DFT results

DFT-r2SCAN run on BaLa2ZnS5 (space group I4/mcm), at 600 K finished: phonon frequency below which 50% of the heat is carried for a grain size of 100 nm = 45 1/cm, phonon frequency below which 90% of the heat is carried for a grain size of 100 nm = 151 1/cm